DFT results

crystal, system, functional, remark, result
amorphous InGaZnO4 of low density (4.75 g/cm³), "O atom (bonded to 2 In and 2 Zn; 2.71 Å from the defect) at an O vacancy (charge +2; the missing O was bonded to 1 In and 3 Zn; nearest metals In at 2.0 Å, Zn at 2.0 Å, Zn at 2.3 Å, Zn at 3.1 Å and Zn at 3.2 Å)", r²SCAN, "not checked against measurements; a learned potential made the glass; without the cell's charged background, about 0.2 eV higher per unit of positive charge; with the core hole its sign may differ", initial-state O 1s binding-energy shift (relative to its element's mean in the defect-free film) 0.10 eV; initial-state O 1s binding-energy shift (relative to the same atom without the defect) 0.00 eV
an adlayer of atomic F on Al-terminated Al3Ti(110), 1.4 nm² cell, rev-vdW-DF2, not checked against measurements, "mean formation energy per adsorbate (0.7 per nm², against F2(g)) -4.21 eV"